Computed values

Q: What does transition-state theory with Eckart tunneling on ωB97M-V//ωB97X-D3(BJ) give for the gas-phase protolysis TaH3Cp2 + N2H4 → TaH3(NH2NH)Cp + CpH (remark: this method missed its lab check on rates)?
A: The decadic logarithm of the reaction rate constant in cm³ per molecule per second at 100 °C in the high-pressure limit is -34.0, the decadic logarithm of the reaction rate constant in cm³ per molecule per second at 200 °C in the high-pressure limit is -29.9, the decadic logarithm of the reaction rate constant in cm³ per molecule per second at 300 °C in the high-pressure limit is -27.2 and the decadic logarithm of the reaction rate constant in cm³ per molecule per second at 400 °C in the high-pressure limit is -25.2.

Task: estimate the transition-state theory with Eckart tunneling on PBE0-D3(BJ)//ωB97X-D3(BJ) result for Sb(N(CH3)2)3 + SiH4 → Sb(N(CH3)2)2(SiH3) + HN(CH3)2 (silylation, gas phase) (remark: not checked against measurements).
Answer: decadic logarithm of the reaction rate constant in cm³ per molecule per second at 100 °C in the high-pressure limit -26.6, decadic logarithm of the reaction rate constant in cm³ per molecule per second at 200 °C in the high-pressure limit -23.7, decadic logarithm of the reaction rate constant in cm³ per molecule per second at 300 °C in the high-pressure limit -21.7 and decadic logarithm of the reaction rate constant in cm³ per molecule per second at 400 °C in the high-pressure limit -20.3

Q: What does transition-state theory with Eckart tunneling on PW6B95-D3(BJ)//ωB97X-D3(BJ) give for the silylation Pt(CH3)2(cod) + SiHCl3 = Pt(SiCl3)(CH3)(cod) + CH4, gas phase (cod: 1,5-cyclooctadiene) (remark: not checked against measurements)?
A: The decadic logarithm of the reaction rate constant in cm³ per molecule per second at 100 °C in the high-pressure limit is -24.4, the decadic logarithm of the reaction rate constant in cm³ per molecule per second at 200 °C in the high-pressure limit is -22.6, the decadic logarithm of the reaction rate constant in cm³ per molecule per second at 300 °C in the high-pressure limit is -21.5 and the decadic logarithm of the reaction rate constant in cm³ per molecule per second at 400 °C in the high-pressure limit is -20.7.

Task: estimate the transition-state theory with Eckart tunneling on r2SCAN-D4//ωB97X-D3(BJ) result for gas-phase abstraction from Ga(CH3)3 by NH2 to form Ga(CH2)(CH3)2 and NH3.
Answer: decadic logarithm of the reaction rate constant in cm³ per molecule per second at 100 °C in the high-pressure limit -13.2, decadic logarithm of the reaction rate constant in cm³ per molecule per second at 200 °C in the high-pressure limit -13.2, decadic logarithm of the reaction rate constant in cm³ per molecule per second at 300 °C in the high-pressure limit -13.1 and decadic logarithm of the reaction rate constant in cm³ per molecule per second at 400 °C in the high-pressure limit -13.0

Task: estimate the transition-state theory with Eckart tunneling on PBE0-D3(BJ)//ωB97X-D3(BJ) result for the gas-phase protolysis Pt(CH3)2(CO)2 + N2H4 → Pt(NH2NH)(CH3)(CO)2 + CH4 (remark: the same calculation in ωB97M-V missed its lab check on rates).
Answer: decadic logarithm of the reaction rate constant in cm³ per molecule per second at 100 °C in the high-pressure limit -36.7, decadic logarithm of the reaction rate constant in cm³ per molecule per second at 200 °C in the high-pressure limit -32.2, decadic logarithm of the reaction rate constant in cm³ per molecule per second at 300 °C in the high-pressure limit -29.1 and decadic logarithm of the reaction rate constant in cm³ per molecule per second at 400 °C in the high-pressure limit -26.9

Task: estimate the transition-state theory with Eckart tunneling on ωB97M-V//ωB97X-D3(BJ) result for the protonolysis reaction SnCl4(g) + H2O2(g) → Sn(OOH)Cl3(g) + HCl(g) (remark: this method missed its lab check on rates).
Answer: decadic logarithm of the reaction rate constant in cm³ per molecule per second at 100 °C in the high-pressure limit -23.0, decadic logarithm of the reaction rate constant in cm³ per molecule per second at 200 °C in the high-pressure limit -21.0, decadic logarithm of the reaction rate constant in cm³ per molecule per second at 300 °C in the high-pressure limit -19.6 and decadic logarithm of the reaction rate constant in cm³ per molecule per second at 400 °C in the high-pressure limit -18.7

Q: What does transition-state theory with Eckart tunneling on ωB97M-V//ωB97X-D3(BJ) (ωB97X-V for some structures) give for the gas-phase addition reaction of WOF4 with Si2H6 giving W(SiH3O)(SiH3)F4 (remark: not checked against measurements; may be far slower at low pressure)?
A: The decadic logarithm of the reaction rate constant in cm³ per molecule per second at 100 °C in the high-pressure limit is -37.0, the decadic logarithm of the reaction rate constant in cm³ per molecule per second at 200 °C in the high-pressure limit is -32.2, the decadic logarithm of the reaction rate constant in cm³ per molecule per second at 300 °C in the high-pressure limit is -29.0 and the decadic logarithm of the reaction rate constant in cm³ per molecule per second at 400 °C in the high-pressure limit is -26.8.

Task: estimate the transition-state theory with Eckart tunneling on r2SCAN-D4//ωB97X-D3(BJ) result for the gas-phase protolysis Al(CH3)2I + HI → Al(CH3)I2 + CH4 (remark: the same calculation in ωB97M-V missed its lab check on rates).
Answer: decadic logarithm of the reaction rate constant in cm³ per molecule per second at 100 °C in the high-pressure limit -13.3, decadic logarithm of the reaction rate constant in cm³ per molecule per second at 200 °C in the high-pressure limit -13.3, decadic logarithm of the reaction rate constant in cm³ per molecule per second at 300 °C in the high-pressure limit -13.2 and decadic logarithm of the reaction rate constant in cm³ per molecule per second at 400 °C in the high-pressure limit -13.2